First-principles data

According to r²SCAN, Se 3d core-level photoemission in Ag<sub>2</sub>Se (Pnma) (reference: 2H-NbSe2, in space group 194) has a VBM-referenced binding energy (BE) of 53.56 eV, a chemical shift of the core level of 0.46 eV, an initial-state shift of 0.43 eV and a core-level shift due to final-state effects of 0.02 eV.

According to HSE06, MgZn<sub>4</sub>Se<sub>5</sub> (P3m1) has a high-frequency dielectric constant of 5.59, a refractive index of 2.37, a birefringence δ of 0.000, a reflectivity below the band gap of 0.165 and an α<sub>el</sub> of 33.9 Å³ per formula unit.

At the r²SCAN level, Ag<sub>2</sub>GeTeO<sub>6</sub> (R3) shows a high-frequency dielectric constant of 4.38, an ε<sub>ion</sub> of 6.57, a refractive index of 2.09, a birefringence δ of 0.005, a reflectivity below the band gap of 0.125 and an α<sub>el</sub> of 16.3 Å³ per formula unit.

According to r2SCAN + SOC, electrons as charge carriers in kyanite (Al<sub>2</sub>SiO<sub>5</sub>) (P-1) has a peak relaxation-time-normalized power factor at room temperature of 2.7 ×10¹⁰ W/(m K² s), a peak relaxation-time-normalized power factor at 600 K of 7.5 ×10¹⁰ W/(m K² s) and a peak relaxation-time-normalized power factor at 900 K of 14 ×10¹⁰ W/(m K² s).

At the r²SCAN level, B4 H16 Na1 Sc1 (Cmcm, no. 63) shows an average electronic contribution to the dielectric constant of 2.50.

According to r²SCAN, CuSbF<sub>6</sub> (Fm-3m) has a density of states at the Fermi level with spin-orbit coupling of 0.20 per eV per atom.

At the r²SCAN level, Sr<sub>2</sub>Mn<sub>2</sub>O<sub>4</sub>Se (Pnma) shows a per-axis rms displacement of Sr atoms from equilibrium at 298 K of 0.096 Å, a per-axis rms displacement of Mn atoms from equilibrium at 298 K of 0.085 Å, a per-axis rms displacement of O atoms from equilibrium at 298 K of 0.090 Å and a per-axis rms displacement of Se atoms from equilibrium at 298 K of 0.104 Å.

According to r2SCAN+rVV10, MgPSe2S (C2/m) (at 300 K) has a κ<sub>L</sub> of 5.5 W/(m·K), a lattice thermal conductivity κ<sub>l</sub> in the absence of isotopic disorder of 5.6 W/(m·K), a lattice thermal conductivity at a crystallite size of 100 nm of 3.1 W/(m·K), a lattice heat diffusivity of 3.5 mm²/s, a volumetric heat capacity at constant volume of 1.59 MJ/(m³ K) and a heat-capacity-weighted anharmonic phonon linewidth as a percentage of frequency of 1.7.

At the r²SCAN level, Ni<sub>6</sub>Si<sub>2</sub>B (P-62m) (remark: has imaginary modes) shows a largest imaginary phonon frequency of -14 cm-1 and a maximum phonon frequency of 651 cm-1.

According to r2SCAN+rVV10 and r2SCAN, Ba6TeS5 (C2/m) has a hole Fröhlich parameter α<sub>h</sub> of 2.96, a binding energy of the hole polaron of 87 meV, a hole-polaron mass m<sub>pol</sub> of 1.5 m₀ and an effective LO phonon energy ħω_LO of 28 meV.

According to r2SCAN+rVV10, InCl<sub>3</sub> (C2/m) has a maximum phonon frequency of 304 cm-1, a highest zone-centre LO frequency of 301 cm-1, a mean phonon frequency of 169 cm-1, a Θ<sub>D</sub> from the first moment of the phonon DOS of 323 K, a widest phononic band gap of 17 cm-1 and a ZPVE of 31.4 meV/atom.

At the r²SCAN level, NbRh<sub>3</sub>Ga<sub>2</sub> (P4/mmm) shows a temperature coefficient of resistivity at room temperature of 0.36 % per K, a specific electrical resistance at 77 K of 1.8 μΩ cm, a 8 nm wire resistivity at room temperature along the best of three axes of 26 μΩ cm, a 300 K current-weighted mean free path of conduction electrons of 15 nm, a Drude relaxation time at room temperature of 16 fs and an electronic thermal conductivity κ<sub>e</sub> at room temperature estimated using the Wiedemann-Franz law of 69 W/(m·K).